DFT results

With r²SCAN with spin-orbit coupling, we obtain for Ca3SbN (space group Pm-3m) (temperature: 300, doping: 20) an inertial (conductivity) effective mass at 300 K with 10²⁰ electrons/cm³ of 0.35 m₀, a maximum n-type power factor at 300 K (τ = 10 fs) of 5.3 μW/(cm K²), a peak thermoelectric power factor (PF) for electrons along the most favorable axis at 300 K with a constant relaxation time of 10 fs of 5.3 μW/(cm K²), a hole conductivity effective mass m*$_{c}$ (p = 10²⁰ cm⁻³, T = 300 K) of 0.37 m₀, a (S²σ)_max for hole doping (CRTA, τ = 10 fs, T = 300 K) of 3.5 μW/(cm K²) and a p-type PF_max (best axis, 300 K, τ = 10 fs) of 3.5 μW/(cm K²).
Calculations on tetragonal Ho$_{4}$Se$_{3}$Sn (space group I4/mmm) with r²SCAN+rVV10 (remark: 4f moments left out) yield a magnetization M of 0.00 μB per atom.
Calculations on tetragonal Cu$_{5}$S$_{4}$ (space group I$\bar{4}$2m) with r²SCAN+rVV10 yield an average volume per atom of 16.1 Å^3/atom.
With r2SCAN, we obtain for rhombohedral Na$_{6}$Pb$_{2}$Pd (space group R$\bar{3}$m) a ρ of 4.31 g/cm³, a cohesion energy of 2.00 eV atom⁻¹ and a N(E$_{F}$) of 0.412 per eV per atom.
Calculations on triclinic BiO$_{24}$Sc$_{7}$Y$_{8}$(02$\bar{3}$) surface (space group P$\bar{1}$) with r2SCAN yield an ionization potential (IP) of 5.52 eV.
Calculations on wurtz-kesterite copper zinc silicon sulfide with HSE06 with spin-orbit coupling where it matters, at 300 K yield a valence-band DOS effective mass m$_{d}$* from HSE06 of 2.01 m₀.
With r2SCAN, we obtain for monoclinic Ge$_{4}$O$_{12}$TiZr$_{3}$(010) surface (space group Pm) a specific surface energy of 0.66 J/m2.
With r2SCAN, we obtain for a neutral carbon-site vacancy (V$_{\mathrm{C}}$) in monoclinic C$_{6}$Nb$_{5}$Ta (space group C2/m) a total magnetic moment change ΔM upon vacancy formation of 0.00 Bohr magnetons.
Calculations on monoclinic Cu$_{2}$OSc$_{6}$(010) surface (space group P2$_{1}$/c) with r2SCAN yield a specific surface energy of 1.50 J/m2.
In the lab, Tl2Te3 (C2/c) shows a band gap of 0.7 eV. Calculations on monoclinic dithallium tritelluride (Tl$_{2}$Te$_{3}$) (space group C2/c) with r2SCAN yield a calculated VBM–CBM gap of 0.88 eV.
Calculations on spinel magnesium indium sulfide with DD-RSH-CAM with spin-orbit coupling yield a calculated VBM–CBM gap of 3.30 eV.
Calculations on triclinic O$_{12}$Sc$_{4}$Ti$_{3}$ (space group P$\bar{1}$) with HSE06 yield a calculated direct band gap of 4.51 eV.
With r2SCAN, we obtain for trigonal CsO$_{8}$P$_{2}$Re (space group P$\bar{3}$) a bulk elastic modulus of 31 GPa.
With r²SCAN+rVV10, we obtain for interstitial N in Sc3In2Te6 (space group C2/m) a binding energy E$_{b}$ of one inserted N atom of -0.39 eV, a volume occupied by a single inserted N atom of -5.4 Å^3 and a net cell magnetic moment change ΔM for one added N atom of 0.00 Bohr magnetons.
Calculations on tetragonal AgHf (space group P4/nmm) with r2SCAN yield a heat of formation of -0.12 eV atom⁻¹.
Calculations on tetragonal GeSe$_{4}$Zn$_{2}$(105) surface (space group I$\bar{4}$) with r2SCAN (remark: may be polar) yield a specific surface energy of 0.55 J/m2.
Calculations on hexagonal BaGaSi (space group P$\bar{6}$m2) with r2SCAN yield a ρ of 4.87 g/cm³, an energy above the convex hull of competing phases of -6 meV atom⁻¹, a cohesion energy of 3.74 eV atom⁻¹ and a N(E$_{F}$) of 0.40 per eV per atom.
Calculations on the (221) surface of Ta2VIr (space group Fm-3m) with r2SCAN yield a work function Φ of 3.99 eV.
With r²SCAN+rVV10, we obtain for hexagonal InPd$_{2}$Sr (space group P6$_{3}$/mmc) a rigidity modulus of 27 GPa and an E of 69 GPa.
With r2SCAN, we obtain for L12 Rh$_{3}$Ti an electrical resistivity due to phonon scattering at 300 K in the direction of highest conductivity, calculated with r²SCAN of 12.04 micro-ohm cm, a ρ$_{max}$/ρ$_{min}$ over crystal directions in r2SCAN of 1.00, a ρ$_{ph}$(77 K) from Ziman's formula with r2SCAN of 1.55 micro-ohm cm, a temperature coefficient of the phonon-limited resistivity at 300 K in r2SCAN of 0.371 % per K, a Drude momentum relaxation time at T = 300 K calculated with r²SCAN of 10.6 fs and a r2SCAN plasma frequency of 6.20 eV.
Calculations on orthorhombic Na$_{5}$O$_{4}$Y (space group Immm) with HSE06 yield a calculated VBM–CBM gap of 3.54 eV.
Calculations on tetragonal BeCaN$_{4}$Si$_{2}$ (space group I$\bar{4}$) with r2SCAN yield a heat of formation of -1.15 eV atom⁻¹.
With r2SCAN, we obtain for Hf3Ru3SnAs2 (space group P-62m) a rigidity modulus of 78 GPa and an E of 206 GPa.
With r²SCAN+rVV10, we obtain for rhombohedral C$_{2}$MoTi (space group R$\bar{3}$m) a ρ of 6.89 g/cm³, an energy above the convex hull of competing phases of 110 meV atom⁻¹, a cohesion energy of 7.13 eV atom⁻¹ and a N(E$_{F}$) of 0.31 per eV per atom.